DFT results

pyrochlore Pb₄Ru₄O₁₃ was studied in DFT (r2SCAN), where its formation energy per atom equals -1.3 eV/atom.